crystal; symmetry; system; theory; mean distance to the closest neighbouring atom [Å]; height difference between the highest and lowest nuclei in the film [Å]; minimum interatomic distance [Å]
BeCdHgTe3; Cm; (010) facet, 6.5 Å film; HSE06; 2.537; 4.876; 2.364